Relaxed structures from a DFT study of acetic acid adsorbed on bare Au(111)

They can include metastable forms and reference structures, such as a clean host or a free molecule. Learned potentials proposed many of the starting structures, and made any amorphous part.

A slab (Au64C2H4O2), relaxed in r2SCAN+rVV10 with the first 32 atoms held:
72
Lattice="11.5975 0 0 -5.7987 10.0437 0 0 0 28" pbc="T T F"
Au 0 1.674 5
Au 2.899 1.674 5
Au 5.799 1.674 5
Au 8.698 1.674 5
Au -1.45 4.185 5
Au 1.45 4.185 5
Au 4.349 4.185 5
Au 7.248 4.185 5
Au -2.899 6.696 5
Au 0 6.696 5
Au 2.899 6.696 5
Au 5.799 6.696 5
Au -4.349 9.207 5
Au -1.45 9.207 5
Au 1.45 9.207 5
Au 4.349 9.207 5
Au 1.45 0.837 7.367
Au 4.349 0.837 7.367
Au 7.248 0.837 7.367
Au 10.148 0.837 7.367
Au 0 3.348 7.367
Au 2.899 3.348 7.367
Au 5.799 3.348 7.367
Au 8.698 3.348 7.367
Au -1.45 5.859 7.367
Au 1.45 5.859 7.367
Au 4.349 5.859 7.367
Au 7.248 5.859 7.367
Au -2.899 8.37 7.367
Au 0 8.37 7.367
Au 2.899 8.37 7.367
Au 5.799 8.37 7.367
Au 2.847 0.031 9.733
Au 5.737 0.03 9.731
Au 8.644 0.035 9.712
Au 11.539 0.035 9.712
Au 1.39 2.545 9.712
Au 4.295 2.545 9.716
Au 7.196 2.543 9.714
Au 10.091 2.544 9.718
Au -0.057 5.052 9.711
Au 2.843 5.055 9.719
Au 5.744 5.054 9.719
Au 8.644 5.052 9.714
Au -1.506 7.572 9.731
Au 1.395 7.564 9.712
Au 4.292 7.566 9.719
Au 7.192 7.564 9.716
Au -0.082 1.722 12.103
Au 2.812 1.739 12.087
Au 5.724 1.735 12.094
Au 8.619 1.722 12.106
Au -1.53 4.23 12.105
Au 1.366 4.232 12.107
Au 4.268 4.237 12.105
Au 7.169 4.231 12.106
Au -2.989 6.731 12.095
Au -0.069 6.727 12.097
Au 2.821 6.742 12.108
Au 5.713 6.741 12.105
Au -1.525 9.249 12.113
Au -4.448 9.251 12.087
Au 1.389 9.252 12.097
Au 4.268 9.257 12.107
H 0.127 8.225 14.239
O -1.819 9.462 14.611
O 0.035 8.334 15.211
C -1.063 9.039 15.468
C -1.267 9.262 16.932
H -2.2 9.789 17.099
H -0.431 9.842 17.325
H -1.268 8.304 17.453

A slab (Au64C2H4O2), relaxed in r2SCAN+rVV10 with the first 32 atoms held:
72
Lattice="11.5975 0 0 -5.7987 10.0437 0 0 0 28" pbc="T T F"
Au 0 1.674 5
Au 2.899 1.674 5
Au 5.799 1.674 5
Au 8.698 1.674 5
Au -1.45 4.185 5
Au 1.45 4.185 5
Au 4.349 4.185 5
Au 7.248 4.185 5
Au -2.899 6.696 5
Au 0 6.696 5
Au 2.899 6.696 5
Au 5.799 6.696 5
Au -4.349 9.207 5
Au -1.45 9.207 5
Au 1.45 9.207 5
Au 4.349 9.207 5
Au 1.45 0.837 7.367
Au 4.349 0.837 7.367
Au 7.248 0.837 7.367
Au 10.148 0.837 7.367
Au 0 3.348 7.367
Au 2.899 3.348 7.367
Au 5.799 3.348 7.367
Au 8.698 3.348 7.367
Au -1.45 5.859 7.367
Au 1.45 5.859 7.367
Au 4.349 5.859 7.367
Au 7.248 5.859 7.367
Au -2.899 8.37 7.367
Au 0 8.37 7.367
Au 2.899 8.37 7.367
Au 5.799 8.37 7.367
Au 2.844 0.028 9.713
Au 5.744 0.03 9.716
Au 8.642 0.033 9.719
Au 11.541 0.032 9.72
Au 1.392 2.542 9.713
Au 4.293 2.547 9.726
Au 7.194 2.543 9.718
Au 10.092 2.543 9.718
Au -0.06 5.058 9.712
Au 2.846 5.055 9.725
Au 5.741 5.055 9.726
Au 8.643 5.057 9.714
Au -1.505 7.565 9.72
Au 1.394 7.566 9.714
Au 4.294 7.569 9.716
Au 7.193 7.566 9.718
Au -0.085 1.72 12.11
Au 2.811 1.711 12.086
Au 5.726 1.713 12.094
Au 8.619 1.72 12.107
Au -1.534 4.233 12.106
Au 1.348 4.227 12.082
Au 4.276 4.249 12.097
Au 7.18 4.232 12.096
Au -2.978 6.745 12.105
Au -0.08 6.746 12.106
Au 2.815 6.755 12.107
Au 5.722 6.758 12.103
Au -4.43 9.255 12.109
Au -1.53 9.255 12.106
Au 1.369 9.253 12.109
Au 4.267 9.258 12.11
H 2.642 5.417 14.552
O 4.225 3.749 14.678
O 2.263 4.738 15.142
C 3.133 3.722 15.213
H 1.947 1.996 15.264
C 2.584 2.553 15.96
H 3.394 1.906 16.282
H 1.965 2.869 16.797

A slab (Au64C2H4O2), relaxed in r2SCAN+rVV10 with the first 32 atoms held:
72
Lattice="11.5975 0 0 -5.7987 10.0437 0 0 0 28" pbc="T T F"
Au 0 1.674 5
Au 2.899 1.674 5
Au 5.799 1.674 5
Au 8.698 1.674 5
Au -1.45 4.185 5
Au 1.45 4.185 5
Au 4.349 4.185 5
Au 7.248 4.185 5
Au -2.899 6.696 5
Au 0 6.696 5
Au 2.899 6.696 5
Au 5.799 6.696 5
Au -4.349 9.207 5
Au -1.45 9.207 5
Au 1.45 9.207 5
Au 4.349 9.207 5
Au 1.45 0.837 7.367
Au 4.349 0.837 7.367
Au 7.248 0.837 7.367
Au 10.148 0.837 7.367
Au 0 3.348 7.367
Au 2.899 3.348 7.367
Au 5.799 3.348 7.367
Au 8.698 3.348 7.367
Au -1.45 5.859 7.367
Au 1.45 5.859 7.367
Au 4.349 5.859 7.367
Au 7.248 5.859 7.367
Au -2.899 8.37 7.367
Au 0 8.37 7.367
Au 2.899 8.37 7.367
Au 5.799 8.37 7.367
Au 2.84 0.032 9.712
Au 5.743 0.033 9.715
Au 8.646 0.032 9.712
Au 11.541 0.033 9.719
Au 1.392 2.541 9.711
Au 4.292 2.543 9.718
Au 7.193 2.543 9.719
Au 10.093 2.541 9.712
Au -0.056 5.062 9.728
Au 2.845 5.053 9.714
Au 5.742 5.055 9.719
Au 8.64 5.052 9.714
Au -1.502 7.562 9.733
Au 1.389 7.563 9.732
Au 4.295 7.567 9.713
Au 7.191 7.567 9.713
Au -0.082 1.717 12.108
Au 2.816 1.72 12.106
Au 5.716 1.725 12.105
Au 8.617 1.719 12.105
Au -1.541 4.217 12.096
Au 1.381 4.217 12.094
Au 4.27 4.23 12.106
Au 7.162 4.23 12.105
Au -3 6.739 12.096
Au -0.087 6.735 12.113
Au 2.835 6.739 12.094
Au 5.716 6.744 12.108
Au -4.433 9.254 12.104
Au -1.539 9.27 12.089
Au 1.375 9.268 12.087
Au 4.269 9.253 12.105
H -0.154 4.791 14.244
O -0.002 7.094 14.611
O -0.066 4.925 15.213
C 0.032 6.227 15.467
C 0.2 6.512 16.924
H 0.191 7.584 17.093
H 1.147 6.088 17.262
H -0.593 6.025 17.491

A slab (Au64C2H4O2), relaxed in r2SCAN+rVV10 with the first 32 atoms held:
72
Lattice="11.5975 0 0 -5.7987 10.0437 0 0 0 28" pbc="T T F"
Au 0 1.674 5
Au 2.899 1.674 5
Au 5.799 1.674 5
Au 8.698 1.674 5
Au -1.45 4.185 5
Au 1.45 4.185 5
Au 4.349 4.185 5
Au 7.248 4.185 5
Au -2.899 6.696 5
Au 0 6.696 5
Au 2.899 6.696 5
Au 5.799 6.696 5
Au -4.349 9.207 5
Au -1.45 9.207 5
Au 1.45 9.207 5
Au 4.349 9.207 5
Au 1.45 0.837 7.367
Au 4.349 0.837 7.367
Au 7.248 0.837 7.367
Au 10.148 0.837 7.367
Au 0 3.348 7.367
Au 2.899 3.348 7.367
Au 5.799 3.348 7.367
Au 8.698 3.348 7.367
Au -1.45 5.859 7.367
Au 1.45 5.859 7.367
Au 4.349 5.859 7.367
Au 7.248 5.859 7.367
Au -2.899 8.37 7.367
Au 0 8.37 7.367
Au 2.899 8.37 7.367
Au 5.799 8.37 7.367
Au 2.843 0.038 9.73
Au 5.745 0.032 9.712
Au 8.642 0.034 9.719
Au 11.541 0.031 9.716
Au 1.398 2.542 9.732
Au 4.287 2.541 9.73
Au 7.194 2.546 9.711
Au 10.089 2.546 9.712
Au -0.058 5.055 9.712
Au 2.845 5.056 9.717
Au 5.745 5.053 9.715
Au 8.641 5.054 9.718
Au -1.506 7.562 9.711
Au 1.393 7.566 9.719
Au 4.294 7.565 9.719
Au 7.194 7.562 9.713
Au -0.099 1.718 12.087
Au 2.83 1.727 12.111
Au 5.736 1.719 12.1
Au 8.616 1.724 12.107
Au -1.531 4.233 12.104
Au 1.363 4.25 12.089
Au 4.276 4.247 12.098
Au 7.17 4.233 12.107
Au -2.98 6.741 12.106
Au -0.082 6.742 12.107
Au 2.818 6.749 12.105
Au 5.72 6.743 12.106
Au -4.438 9.242 12.091
Au -1.519 9.235 12.091
Au 1.371 9.254 12.108
Au 4.264 9.253 12.105
H 4.623 0.943 14.276
O 2.432 1.677 14.603
O 4.384 0.729 15.205
C 3.131 1.115 15.429
C 2.66 0.758 16.801
H -3.325 9.725 16.827
H 1.739 1.287 17.024
H 3.43 0.976 17.539

A slab (Au64C2H4O2), relaxed in rev-vdW-DF2 with the first 32 atoms held:
72
Lattice="11.688 0 0 -5.844 10.1221 0 0 0 28.2184" pbc="T T F"
Au 0 1.687 5.039
Au 2.922 1.687 5.039
Au 5.844 1.687 5.039
Au 8.766 1.687 5.039
Au -1.461 4.218 5.039
Au 1.461 4.218 5.039
Au 4.383 4.218 5.039
Au 7.305 4.218 5.039
Au -2.922 6.748 5.039
Au 0 6.748 5.039
Au 2.922 6.748 5.039
Au 5.844 6.748 5.039
Au -4.383 9.279 5.039
Au -1.461 9.279 5.039
Au 1.461 9.279 5.039
Au 4.383 9.279 5.039
Au 1.461 0.844 7.425
Au 4.383 0.844 7.425
Au 7.304 0.844 7.425
Au 10.227 0.844 7.425
Au 0 3.374 7.425
Au 2.922 3.374 7.425
Au 5.844 3.374 7.425
Au 8.766 3.374 7.425
Au -1.461 5.905 7.425
Au 1.461 5.905 7.425
Au 4.383 5.905 7.425
Au 7.304 5.905 7.425
Au -2.922 8.435 7.425
Au 0 8.435 7.425
Au 2.922 8.435 7.425
Au 5.844 8.435 7.425
Au 2.871 0.03 9.808
Au 5.782 0.03 9.806
Au 8.712 0.035 9.787
Au 11.631 0.035 9.787
Au 1.402 2.564 9.788
Au 4.329 2.564 9.791
Au 7.252 2.562 9.79
Au 10.171 2.564 9.793
Au -0.057 5.092 9.787
Au 2.865 5.094 9.794
Au 5.789 5.093 9.794
Au 8.712 5.092 9.79
Au -1.517 7.631 9.806
Au 1.407 7.623 9.787
Au 4.327 7.625 9.794
Au 7.249 7.622 9.792
Au -0.081 1.735 12.195
Au 2.836 1.75 12.179
Au 5.769 1.746 12.186
Au 8.688 1.734 12.198
Au -1.54 4.263 12.198
Au 1.378 4.264 12.198
Au 4.303 4.269 12.197
Au 7.227 4.263 12.198
Au -3.01 6.784 12.188
Au -0.069 6.782 12.189
Au 2.844 6.794 12.199
Au 5.76 6.793 12.197
Au -4.48 9.323 12.18
Au -1.536 9.321 12.214
Au 1.399 9.323 12.187
Au 4.302 9.328 12.198
H 0.132 8.293 14.383
O -1.824 9.537 14.775
O 0.048 8.405 15.366
C -1.056 9.115 15.632
C -1.247 9.345 17.103
H -2.186 9.879 17.275
H -0.403 9.931 17.492
H -1.249 8.383 17.634

A slab (Au64C2H4O2), relaxed in vdW-DF2 with the first 32 atoms held:
72
Lattice="12.3119 0 0 -6.1559 10.6624 0 0 0 29.7248" pbc="T T F"
Au 0 1.777 5.308
Au 3.078 1.777 5.308
Au 6.156 1.777 5.308
Au 9.234 1.777 5.308
Au -1.539 4.443 5.308
Au 1.539 4.443 5.308
Au 4.617 4.443 5.308
Au 7.694 4.443 5.308
Au -3.078 7.109 5.308
Au 0 7.109 5.308
Au 3.078 7.109 5.308
Au 6.156 7.109 5.308
Au -4.617 9.774 5.308
Au -1.539 9.774 5.308
Au 1.539 9.774 5.308
Au 4.617 9.774 5.308
Au 1.539 0.889 7.821
Au 4.617 0.889 7.821
Au 7.694 0.889 7.821
Au 10.773 0.889 7.821
Au 0 3.554 7.821
Au 3.078 3.554 7.821
Au 6.156 3.554 7.821
Au 9.234 3.554 7.821
Au -1.539 6.22 7.821
Au 1.539 6.22 7.821
Au 4.617 6.22 7.821
Au 7.694 6.22 7.821
Au -3.078 8.886 7.821
Au 0 8.886 7.821
Au 3.078 8.886 7.821
Au 6.156 8.886 7.821
Au 3.008 0.038 10.314
Au 6.095 0.034 10.318
Au 9.182 0.038 10.304
Au 12.247 0.038 10.308
Au 1.471 2.706 10.312
Au 4.552 2.706 10.306
Au 7.643 2.703 10.305
Au 10.714 2.704 10.318
Au -0.061 5.362 10.31
Au 3.016 5.367 10.315
Au 6.095 5.366 10.315
Au 9.175 5.362 10.313
Au -1.598 8.024 10.314
Au 1.479 8.025 10.306
Au 4.553 8.031 10.314
Au 7.631 8.028 10.312
Au 6.066 1.847 12.833
Au -1.66 9.814 12.812
Au 1.472 9.827 12.831
Au -0.098 1.836 12.875
Au 2.978 1.846 12.854
Au 9.14 1.834 12.875
Au -1.629 4.497 12.877
Au 1.439 4.501 12.879
Au 4.517 4.5 12.87
Au 7.602 4.497 12.869
Au -3.181 7.149 12.857
Au -0.086 7.16 12.878
Au 2.983 7.159 12.876
Au 6.053 7.159 12.865
Au -4.735 9.829 12.857
Au 4.527 9.831 12.875
H 0.131 8.569 15.686
O -1.556 10.178 15.755
H 6.899 1.42 16.153
O 0.513 9.326 16.175
C -0.439 10.316 16.225
C 6.25 0.91 16.873
H 5.424 1.567 17.132
H 6.85 0.674 17.751
